{"compound": "bixbyite In2O3(111) ALD starting surface with 3.4 bridging hydroxyls (OH) per nm²", "system": "reaction O-H* + O-InCl2* → (O)2InCl* + HCl (later ligand exchange; following O-H* + InCl3 → O-InCl2* + HCl; the grafted In is bonded to one O and one OH of the surface), 1.78 nm² supercell", "method": "HSE06-D3(BJ)//r2SCAN+rVV10", "remark": "not checked against measurements", "ΔE to the non-interacting products (reaction energy) [eV]": 2.85, "reaction energy to separated products at the most favorable site found [eV]": 2.44, "reaction energy to the adsorbed products, before desorption [eV]": 2.37, "E_des of the gaseous product [eV]": 0.48}
{"compound": "reaction cyclo[CH2CH2CH2CHCHCH]* → chd* + H* on Mo/Si-terminated tetragonal MoSi2(110)", "system": "chd: 1,3-cyclohexadiene", "method": "RPBE//rev-vdW-DF2", "remark": "not checked against measurements", "reaction energy with each species adsorbed separately [eV]": 0.09}
{"compound": "clean Ir(111)", "system": "reaction Mo(CO)6 → Mo(CO)5* + CO* (dissociative adsorption), 1.02 nm² supercell", "method": "r2SCAN+rVV10", "remark": "not checked against measurements", "reaction energy at the most stable site found, from separated reactants to product [eV]": -3.93}
{"compound": "CH2NCH* → CH2NC* + H* step on the (001) face of Al/Cu-terminated η2-CuAl, indexed with b < c < a", "method": "rev-vdW-DF2", "remark": "not checked against measurements", "reaction energy with each species adsorbed separately [eV]": 0.78}
{"compound": "loss of one H atom from adsorbed CH3C(CH2)OH to the Al/Ru-terminated RuAl(110) surface, leaving CH3C(CH)OH* and H*", "method": "RPBE//rev-vdW-DF2", "remark": "not checked against measurements", "reaction energy with each species adsorbed separately [eV]": -0.37}
{"compound": "reaction Zr(cyclo[CCHCHCHCH])(Cp)* → Zr(Cp)* + cyclo[CCHCHCHCH]* on Al-terminated D023-ZrAl3(110)", "method": "optB88-vdW//rev-vdW-DF2", "remark": "this method puts whole depositions too far uphill; an adsorbate's ring lies on the surface, and has nearly left its metal", "reaction energy with each species adsorbed separately [eV]": 0.14}
{"compound": "amorphous SiOCN with 11% H (modelled as Si40O40N18C10H14)", "system": "reaction Si-O + H2S → Si-SH + H-O of one molecule with one Si-O bond, mean over 3 typical bonds", "method": "rev-vdW-DF2 on r2SCAN+rVV10 geometries", "remark": "the same calculation in r2SCAN+rVV10 missed its lab check on reaction energies; the glass is a bond-switching model; at some sites the attacked bond doesn't fully break", "ΔE_r with respect to the isolated gas molecule and the empty glass host (exothermic if < 0) [eV]": 1.98}
{"compound": "amorphous Si2N2O with 1.7 NH2, 3.4 OH and 3.4 NH per nm²", "system": "etch step (*N)(*O)2SiF + H2O(g) → (*N)(*O)SiF(OH) + *OH (H2O breaking the Si-O back bond), at the Si that starts bonded to F at 1.59, O at 1.62, O at 1.62 and N at 1.70 Å, whose 1.62 Å bond breaks, 1.18 nm² cell", "method": "rev-vdW-DF2//r2SCAN+rVV10", "remark": "not checked against measurements; its edge-sharing tetrahedra may be unusually reactive; one patch of a glass that a learned potential made; one site of one small amorphous model; the surface is metastable, as it has a lower form", "product energy minus the sum of the isolated reactant energies [eV]": -0.15}
{"compound": "amorphous Y2Si2O7", "system": "reaction Y-O + NH3 → Y-NH2 + H-O of one molecule with one Y-O bond, mean over 3 typical bonds", "method": "rev-vdW-DF2 on r2SCAN+rVV10 geometries", "remark": "the same calculation in r2SCAN+rVV10 missed its lab check on reaction energies; a learned potential made the glass; the search is unsure in glasses with a metal; at some sites the attacked bond doesn't fully break", "ΔE_r with respect to the isolated gas molecule and the empty glass host (exothermic if < 0) [eV]": 1.69}
{"compound": "the reaction SiI3CH3* → CH3* + SiI3* on Si/Ti-terminated C54-TiSi2(131) (axes a < b < c)", "method": "RPBE//rev-vdW-DF2", "remark": "not checked against measurements; an adsorbate has partly split", "reaction energy with each species adsorbed separately [eV]": -0.26}
{"compound": "pristine β-Si3N4(0001)", "system": "etch step PF3(g) → F (on 1 Si) + PF2 (on 1 N and 1 Si) (PF3 breaking its P-F bond), cell area 1.50 nm²", "method": "rev-vdW-DF2//r2SCAN+rVV10", "remark": "not checked against measurements; the surface is metastable, as it has a lower form", "product energy minus the sum of the isolated reactant energies [eV]": -4.20}
{"compound": "GeSe (amorphous)", "system": "reaction Ge-Se + NH3 → Ge-NH2 + H-Se of one molecule with one Ge-Se bond, arithmetic mean across 3 typical bonds", "method": "r2SCAN+rVV10", "remark": "this method missed its lab check on reaction energies; a learned potential made the glass; many such bonds gave no path; at some sites the attacked bond doesn't fully break", "ΔE_r with respect to the isolated gas molecule and the empty glass host (exothermic if < 0) [eV]": 1.26}
{"compound": "diamond (110) (H-terminated apart from the reacting site)", "system": "reaction Cl* + H* → HCl(g) (recombinative desorption) at two bonded surface atoms (C-Cl and C-H), 1.07 nm² supercell", "method": "HSE06-D3(BJ)//r2SCAN+rVV10", "remark": "not checked against measurements", "ΔE to the non-interacting products (reaction energy) [eV]": 2.58, "reaction energy to the adsorbed products, before desorption [eV]": 2.39, "E_des of the gaseous product [eV]": 0.19}
{"compound": "reaction Al(Cp)* → Al* + (Cp)* on Al-terminated NiAl(100)", "method": "RPBE//rev-vdW-DF2", "remark": "this method puts whole depositions too far uphill; an adsorbate's ring lies on the surface, and has nearly left its metal", "reaction energy with each species adsorbed separately [eV]": -1.07}
{"compound": "ZnSnO3 (amorphous)", "system": "reaction Zn-O + HF → Zn-F + H-O of one molecule with one Zn-O bond, local environment of one typical 1.93 Å bond: 4 O around the attacked Zn, 3 Zn and 1 Sn around the departing O, with angles of 110°, 119° and 126° to the bond at the latter", "method": "r2SCAN+rVV10", "remark": "this method missed its lab check on reaction energies; a learned potential made the glass; other bonds change too; the search is unsure in glasses with a metal; the molecule falls apart with no barrier; the attacked bond doesn't fully break", "ΔE_r with respect to the isolated gas molecule and the empty glass host (exothermic if < 0) [eV]": -0.64}
{"compound": "(101) surface of α-cristobalite SiO2 with 4.9 Q³ silanols per nm²", "system": "reaction O-AlEt2* + OH → O-AlEt(CH2CH2)* + H2O (hydrogen abstraction by a radical; following O-H* + AlEt3 → O-AlEt2* + C2H6; the grafted Al is bonded to one O and one OH of the surface), cell area 1.63 nm²", "method": "r2SCAN+rVV10", "remark": "not checked against measurements", "reaction energy after byproduct desorption, relative to the separated reactants [eV]": -1.01, "E(adsorbed products before desorption) − E(separated reactants) [eV]": -1.49, "desorption energy E_des of the gaseous product [eV]": 0.48}
{"compound": "HfF4(100) surface", "system": "ligand transfer F* + Al(CH3)3 → CH3* + AlF(CH3)2, which hands CH3 to a top Hf atom (originally bonded to 6 F; already with 2 CH3 in place of as many F), 1.52 nm² supercell", "method": "r2SCAN+rVV10", "remark": "not checked against measurements; the ligand ends on another atom; the product has a lower form", "reaction energy ΔE = E(separated products) − E(separated reactants) [eV]": 1.37}
{"compound": "reaction CCCHO* + O* → CCCO* + OH* on the Rh(100) surface", "method": "rev-vdW-DF2", "remark": "not checked against measurements", "reaction energy with each species adsorbed separately [eV]": 0.08}
{"compound": "otherwise unpassivated InN(10-10) surface", "system": "reaction OH* + H* → O* + H2(g) (elimination from an adsorbed fragment; the group's H leaves with the other site's H) at two bonded surface atoms (In-OH and N-H), 1.61 nm² supercell", "method": "r2SCAN+rVV10", "remark": "not checked against measurements; the path's product lies well above the lowest; the surface rearranged as it relaxed", "ΔE to the non-interacting products (reaction energy) [eV]": 4.68}
{"compound": "SiCl2N(CH3)2* → N(CH3)2* + SiCl2* on the Sc/Si-terminated ScSi(010) surface (lattice parameters c < a < b)", "method": "RPBE//rev-vdW-DF2", "remark": "not checked against measurements", "reaction energy with each species adsorbed separately [eV]": -0.23}
{"compound": "HCHO* → CH2* + O* on Ru(0001) at a p-cymene precoverage of 0.6 nm⁻²", "system": "1.59 nm² cell, cymene: p-cymene", "method": "RPBE//rev-vdW-DF2", "remark": "not checked against measurements", "reaction energy with each species adsorbed separately [eV]": -1.04}
{"compound": "LaAlO3 (amorphous)", "system": "reaction Al-O + H2 → Al-H + H-O of one molecule with one Al-O bond, single site chosen for a low-energy product: bond length 1.71 Å, Al under attack bound to 4 O, departing O bound to 1 Al and 2 La with angles of 128° and 130° to that bond", "method": "rev-vdW-DF2 on r2SCAN+rVV10 geometries", "remark": "the same calculation in r2SCAN+rVV10 missed its lab check on reaction energies; a learned potential made the glass; other bonds change too; the search is unsure in glasses with a metal; the molecule splits at another bond first; the attacked bond doesn't fully break", "ΔE_r with respect to the isolated gas molecule and the empty glass host (exothermic if < 0) [eV]": 0.03}
{"compound": "loss of one H atom from adsorbed CH2CHCHCH to the Hf/N-terminated HfN(100) surface, leaving CHCHCHCH* and H*", "method": "optB88-vdW//rev-vdW-DF2", "remark": "not checked against measurements", "reaction energy with each species adsorbed separately [eV]": 0.09}
{"compound": "cleavage of SiH3Cl* into SiH2Cl* and H* on the (100) face of Co/Si-terminated CoSi predosed with 1.3 iPr-amd per square nanometre", "system": "1.56 nm² cell, iPr-amd: N,N'-diisopropylacetamidinate", "method": "optB88-vdW//rev-vdW-DF2", "remark": "not checked against measurements; it may split as it lands", "reaction energy with each species adsorbed separately [eV]": -0.14}
{"compound": "cleavage of SiH4* into SiH3* + H* on a tetragonal WSi2(112) slab terminated by Si and pre-covered by 4.0 N(CH3)2 per nm²", "system": "supercell area of 1.24 nm²", "method": "rev-vdW-DF2", "remark": "not checked against measurements", "reaction energy with each species adsorbed separately [eV]": -0.65}
{"compound": "a-SiO2 with OH:Si = 1:6 (Si36O75H6 cell)", "system": "reaction Si-O + HBr → Si-Br + H-O of one molecule with one Si-O bond, lowest of all such bonds tested", "method": "rev-vdW-DF2 on r2SCAN+rVV10 geometries", "remark": "the same calculation in r2SCAN+rVV10 missed its lab check on reaction energies; the glass is a bond-switching model", "ΔE_r with respect to the isolated gas molecule and the empty glass host (exothermic if < 0) [eV]": -0.20}
{"compound": "reaction Al(CH3CH(CH2)CH3)2I* → Al(CH3CH(CH2)CH3)I* + CH3CH(CH2)CH3* on Al/Cu-terminated θ-CuAl2(101)", "method": "RPBE//rev-vdW-DF2", "remark": "this method puts whole depositions too far uphill", "reaction energy with each species adsorbed separately [eV]": -0.26}
{"compound": "the reaction Al(CH3CH(CH2)CH3)F2* → Al(CH3CH(CH2)CH3)F* + F* on Al-terminated Ni2Al3(10-11)", "method": "optB88-vdW//rev-vdW-DF2", "remark": "this method puts whole depositions too far uphill", "reaction energy with each species adsorbed separately [eV]": 0.42}
{"compound": "La2O3 (amorphous)", "system": "reaction La-O + H2O → La-OH + H-O of one molecule with one La-O bond, one representative bond of length 2.35 Å between the attacked La (bound to 6 O) and the departing O (bound to 4 La, at 92°, 100° and 159° to the bond)", "method": "r2SCAN+rVV10", "remark": "this method missed its lab check on reaction energies; a learned potential made the glass; other bonds change too; the search is unsure in glasses with a metal; the molecule splits at another bond first; the attacked bond doesn't fully break", "ΔE_r with respect to the isolated gas molecule and the empty glass host (exothermic if < 0) [eV]": -1.75}
{"compound": "the reaction Ti(N(CH3)2)Cl2* → TiCl2* + N(CH3)2* on Si/Ti-terminated Ti5Si3(0001)", "method": "RPBE//rev-vdW-DF2", "remark": "this method puts whole depositions too far uphill; the program warned about an electronic state", "reaction energy with each species adsorbed separately [eV]": 0.21}
{"compound": "the reaction HCOOH* → CHOH* + O* on Mo(110) precovered with 5.3 I per nm²", "system": "1.12 nm² cell", "method": "r2SCAN+rVV10//rev-vdW-DF2", "remark": "not checked against measurements", "reaction energy with each species adsorbed separately [eV]": -1.07}
{"compound": "hydrogen-terminated germanium (111) with one Ge-H bond per top-layer atom", "system": "etch step (*Ge)SiH2F → *GeF + SiH2(g) (SiH2 leaving), cell area 1.25 nm²", "method": "RPBE//r2SCAN+rVV10", "remark": "r2SCAN+rVV10 missed its lab check on desorption; other bonds change too", "reaction energy E_rxn with the separated products as the final state [eV]": 3.17}